Computed values

Zr2CAs (space group P63/mmc) | r2SCAN+rVV10 | formation energy per atom: -1.17 eV atom⁻¹
orthorhombic Cu₂MgSiS₄ (space group Pmn2₁) | ensemble Monte Carlo (on r2SCAN's valleys corrected by HSE06) | mean electron velocity over the first 50 nm of travel (E = 100 kV/cm): 1.26 10⁷ cm/s | electron drift velocity at 100 kV/cm: 0.91 10⁷ cm/s
Cu2ZnSiSe3S (space group P1) | r2SCAN+rVV10 | formation energy per atom: -0.53 eV atom⁻¹
orthorhombic Li₂Ca₆Zn intermetallic (space group Fmmm), (001) surface | r²SCAN | workfunction: 3.01 eV
monoclinic zinc vanadium oxide ZnV₂O₆ (space group C2/m), temperature: 300 | Boltzmann equation in PET-MAD, on a structure that the potential relaxed and DFT didn't | mean frequency-normalised phonon linewidth at room temperature from MLIP-based Boltzmann transport: 13.72 %
orthorhombic strontium hafnium oxide Sr₃Hf₂O₇(100) surface (space group Cmc2₁) | r²SCAN | surface formation energy: 0.80 J m-2
La2Y2Rh3 (space group C2/m) | r²SCAN | net magnetic moment μ: 0.00 μB/atom
orthorhombic bismuth rhenium oxide BiReO₄ (space group Cmcm) | r2SCAN+DMFT at 600 K with no U on the anions | DMFT optical spectral weight below 0.5 eV relative to band theory: 91 % | DMFT luminous transmittance of a 10 nm thick film: 63.6 % | DMFT-calculated solar-weighted absorptance of the optically smooth metal: 56 % | optical absorption coefficient α at λ = 633 nm (DMFT): 36.4 per μm | DMFT reflectance at 633 nm: 37 % | calculated paramagnetic-state gap in the dynamical mean-field theory calculation of optical properties: 0.0 eV